Crystal  Case  Functional  Remark  Thermodynamic transition level ε(+1/0) relative to the valence band maximum of amorphous InGaZnO4 [eV]
boron on silicon's site with extra hydrogen near the interface of amorphous SiO2 on amorphous InGaZnO4, model 2  3.0 Å into the amorphous SiO2 from interface 1  r2SCAN  one site in one model; one charge is only metastable; the same calculation in HSE06 missed its lab check  -1.78